Computed values

At the DFT-PBEsol level, Lu$_2$LaCs$_3$S$_6$ (space group Cm) shows a volume of 28 Å³ per atom.

At the DFT (LDA) level, HgBaAsH (space group P4/nmm) (remark: without LO-TO splitting) shows a highest zone-center phonon of 847 cm⁻¹.

According to WC, Al$_2$PSb (space group R3m) (at 4 GPa) (remark: doubtful: the gap is so narrow that the bands may be crossed or inverted) has a theoretical band gap of 0.1 eV.

At the rVV10 level, MoNbTa$_2$S$_8$ (space group Pmm2) shows a bulk modulus of 54 GPa.

At the SCAN level, MnAuCuGeSe$_4$ (space group I-4) shows a theoretical band gap of 0.0 eV.

According to DFT (r2SCAN), cubic perovskite TaKO$_3$ (+1.2% uniaxial strain along [001]) has a density of 6.948 g/cm³, a mean distance to the nearest neighbour of 2.162 Å, a shortest distance from Ta to its first shell of neighbours of 1.992 Å, a longest distance from Ta to its first shell of neighbours of 2.019 Å and a mean transverse strain of -0.179 %. Experiment gives unstrained TaKO3 (cubic, Pm-3m) a density of 7.015 g/cm³ (single crystal).

According to PET-OMat-S (machine-learned potential), ZrCuAl2 (space group P4/mmm) has an elastic constant C44 of 83.55 GPa, a Poisson's ratio (Hill average) of 0.245, a longitudinal speed of sound in a polycrystal of 6.153 km/s, a transverse speed of sound in a polycrystal of 3.574 km/s and an elastic Debye temperature of 464.2 K.

According to DFT (LDA), Cu$_2$HfSc (space group I4/mmm) has a density of states within about 0.2 eV of the Fermi level of 1.225 states/eV per atom and a mean Fermi velocity of 2.555 10⁵ m/s.

At the PET-OMat-S (machine-learned potential) level, In$_3$Cu$_2$TiZr$_2$ (space group Amm2) (remark: without LO-TO splitting) shows a highest zone-center phonon of 213 cm⁻¹.

According to DFT (r2SCAN), AgYSSe (space group Cmm2) has a mean electronic relative permittivity of 7.455 and a long-wavelength refractive index (mean over directions) of 2.731.

At the optPBE-vdW level, CsCaSCl (space group R3m) (remark: doubtful) shows a hole mass (harmonic mean over directions) of 1.814 m_e.

According to HISS, Hf2AsTe2 (space group C2/m) has a density of states within about 0.4 eV of the Fermi level of 0.240 states/eV per atom.

At the r2SCAN+D4 level, CsCl-type KH (-1.2% biaxial strain in the (001) plane) shows a lowest optical phonon at the zone centre (negative if imaginary) of 469.8 cm⁻¹, a mean electronic relative permittivity of 2.930, a long-wavelength refractive index (mean over directions) of 1.712 and a birefringence (extraordinary less ordinary index) of 0.004. In the lab, unstrained KH (cubic, Fm-3m) shows a refractive index of 1.453 (at 589 nm).

According to DFT-PBEsol, GaCuMn (space group P6$_3$/mmc) (+0.8% biaxial strain in the (11-20) plane) (remark: without LO-TO splitting) has a highest zone-center phonon of 270 cm⁻¹.

According to rev-vdW-DF2, PtCl3I (space group C2/m) has a theoretical band gap of 0.4 eV.

At the DFT (r2SCAN) level, In$_3$GaCu$_2$ (space group P-4m2) shows a density of states within about 0.2 eV of the Fermi level of 0.320 states/eV per atom, a Drude plasma energy (mean over directions) of 8.115 eV, a Drude plasma energy (in the basal plane) of 8.174 eV, a Drude plasma energy (along c) of 7.996 eV, a resistivity times mean free path, ρλ (mean over directions) of 9.680 10⁻¹⁶ Ω m² and a resistivity times mean free path, ρλ (in the basal plane) of 9.565 10⁻¹⁶ Ω m².